Cs2KAt3 in P-3m1 by r²SCAN → density 4.484 g/cm³, mean distance to the nearest neighbour 3.826 Å, lattice constant a 5.446 Å, lattice constant c 13.48 Å, mean distance from the Cs site to its 6 nearest neighbours 3.951 Å
MgZn$_{5}$Se$_{6}$ (magnesium zinc selenide) in Cm by r²SCAN → density 4.895 g/cm³, mean distance to the nearest neighbour 2.459 Å, lattice constant a 19.97 Å, lattice constant b 4.034 Å, lattice constant c 6.995 Å, β of the conventional cell 96.72 °
RbAsCl$_{3}$F in P1, under biaxial strain of -4.5% in the (001) plane by PBEsol → density 2.758 g/cm³, mean distance to the nearest neighbour 2.319 Å
ordered In$_{0.125}$Ga$_{0.625}$Al$_{0.25}$P in R3m by r²SCAN → density 3.783 g/cm³, mean distance to the nearest neighbour 2.371 Å, lattice constant a 3.898 Å, lattice constant c 76.58 Å, mean distance from the P site to its 4 nearest neighbours 2.390 Å
WMoGe4 in C2/m by r²SCAN → density 10.49 g/cm³, mean distance to the nearest neighbour 2.667 Å, lattice constant a 8.833 Å, lattice constant b 3.321 Å, lattice constant c 6.642 Å, β of the conventional cell 112.1 °
TaTi3 in I4/mmm by r²SCAN → density 7.680 g/cm³, mean distance to the nearest neighbour 2.887 Å, lattice constant a 4.083 Å, lattice constant c 8.417 Å, mean distance from the Ti site to its 12 nearest neighbours 2.917 Å
MnAl$_{2}$ intermetallic in P4/mmm by r²SCAN → density 3.692 g/cm³, mean distance to the nearest neighbour 2.524 Å, lattice constant a 4.292 Å, lattice constant c 2.660 Å, mean distance from the Al site to its 15 nearest neighbours 3.182 Å
Y3Al in Pm-3m by PBEsol → density 4.664 g/cm³, mean distance to the nearest neighbour 3.331 Å, lattice constant a 4.711 Å, mean distance from the Y site to its 12 nearest neighbours 3.331 Å
Mn$_{4}$Pd intermetallic in I4/mmm by PBEsol (remark: not the ground state) → density 9.530 g/cm³, mean distance to the nearest neighbour 2.453 Å, lattice constant a 2.538 Å, lattice constant c 17.65 Å, mean distance from the Mn site to its 14 nearest neighbours 2.637 Å
BaYAuTe$_{3}$ (barium yttrium gold telluride) in Cmcm by HSE06 → density 6.965 g/cm³, mean distance to the nearest neighbour 2.948 Å, lattice constant a 4.471 Å, lattice constant b 15.06 Å, lattice constant c 11.42 Å, mean distance from the Y site to its 6 nearest neighbours 3.107 Å
KrH2 in P42/mnm by r²SCAN+rVV10 → density 1.723 g/cm³, mean distance from the H site to its first shell of neighbours 0.742 Å
ordered RbKAgAs$_{0.5}$P$_{0.5}$ in Pm by HSE06 → density 3.796 g/cm³, mean distance to the nearest neighbour 2.962 Å, lattice constant a 6.368 Å, lattice constant b 6.138 Å, lattice constant c 6.601 Å, β of the conventional cell 104.6 °
LaNiAl$_{3}$ intermetallic in I4mm by r²SCAN → density 4.806 g/cm³, mean distance to the nearest neighbour 2.555 Å, lattice constant a 4.284 Å, lattice constant c 10.49 Å, mean distance from the Ni site to its 5 nearest neighbours 2.413 Å
MnAlH$_{6}$ (manganese aluminum hydride) in R-3 by PBEsol → density 2.623 g/cm³, mean distance to the nearest neighbour 1.645 Å, lattice constant a 4.121 Å, lattice constant c 11.36 Å, mean distance from the Mn site to its 6 nearest neighbours 1.630 Å
ordered CuGa$_{0.5}$In$_{1.5}$ in P-4m2 by r²SCAN → density 7.621 g/cm³, mean distance to the nearest neighbour 2.662 Å, lattice constant a 4.366 Å, lattice constant c 6.187 Å, mean distance from the In site to its 4 nearest neighbours 2.690 Å
RaGaO6I in P312 by r²SCAN → density 6.184 g/cm³, mean distance to the nearest neighbour 1.999 Å, lattice constant a 5.179 Å, lattice constant c 5.996 Å, mean distance from the Ga site to its 6 nearest neighbours 1.991 Å
YZrNb$_{2}$Ge$_{2}$ (yttrium zirconium niobium germanide) in P4mm by r²SCAN → density 7.106 g/cm³, mean distance to the nearest neighbour 2.814 Å, lattice constant a 3.937 Å, lattice constant c 7.706 Å, mean distance from the Zr site to its 13 nearest neighbours 3.231 Å
HfTi3C4 in Pm-3m by r²SCAN → density 7.121 g/cm³, mean distance to the nearest neighbour 2.210 Å, lattice constant a 4.419 Å, mean distance from the Ti site to its 6 nearest neighbours 2.210 Å
PtGe (platinum germanide) in P2$_{1}$3 by r²SCAN → density 13.49 g/cm³, mean distance to the nearest neighbour 2.555 Å, lattice constant a 5.090 Å, mean distance from the Pt site to its 13 nearest neighbours 2.992 Å
ZnGePAs in Cc by HSE06 → density 4.733 g/cm³, mean distance to the nearest neighbour 2.372 Å, lattice constant a 7.901 Å, lattice constant b 7.902 Å, lattice constant c 6.736 Å, β of the conventional cell 125.5 °
ZrCu2Ni2Ga in Imm2 by r²SCAN → density 8.506 g/cm³, mean distance to the nearest neighbour 2.520 Å, lattice constant a 4.751 Å, lattice constant b 4.905 Å, lattice constant c 6.793 Å, mean distance from Ni to its 6 nearest neighbours 2.423 Å
bcc In by r²SCAN → density 7.160 g/cm³, mean distance to the nearest neighbour 3.258 Å, lattice constant a 3.762 Å, mean distance from the In site to its 8 nearest neighbours 3.258 Å; vs lab value: In (distorted ccp, I4/mmm): density 7.31 g/cm³
Mg$_{2}$Bi$_{3}$As (magnesium bismuth arsenide) in C2 by HSE06 → density 6.768 g/cm³, mean distance to the nearest neighbour 2.734 Å, lattice constant a 9.565 Å, lattice constant b 9.006 Å, lattice constant c 4.981 Å, β of the conventional cell 120.9 °
B3 BeTe, -0.75% [001] uniaxial strain by r²SCAN → density 5.014 g/cm³, mean distance to the nearest neighbour 2.449 Å, shortest distance from Be to its first shell of neighbours 2.449 Å, longest distance from Be to its first shell of neighbours 2.449 Å, mean transverse strain 0.211 %; vs lab value: unstrained BeTe (zincblende, F-43m): density 5.09 g/cm³ (calculated density)